First-principles data

| compound | case | functional | remark | E_removal (easiest site found, any ligands from the surface) [eV] |
|---|---|---|---|---|
| initially bare Al(100), after adsorbing 12.6 Br per nm² | removal of one surface atom as AlBr(g), 1.27 nm² cell | RPBE//r2SCAN+rVV10 | not checked against measurements; a rebuilt layer, which a real surface needn't reach; an upper bound | 0.37 |
| initially bare Si(100), with buckled dimers (p(2×2)), after adsorbing 1.7 S per nm² | removal of one surface atom as SiS(g), 1.18 nm² cell | HSE06//r2SCAN+rVV10 | not checked against measurements; an upper bound | 4.59 |
| Br-covered Cu(111) at a coverage of 18.2 Br atoms/nm², starting from the clean surface | removal of one surface atom as CuBr2(g), surface unit cell of 0.66 nm² | RPBE//r2SCAN+rVV10 | not checked against measurements; a lower structure may exist; a rebuilt layer, which a real surface needn't reach; an upper bound | -0.13 |
| initially bare Ru(0001), after adsorbing 5.3 I per nm² | removal of one surface atom as Ru(g), 0.76 nm² cell | RPBE//r2SCAN+rVV10 | not checked against measurements; an upper bound | 7.22 |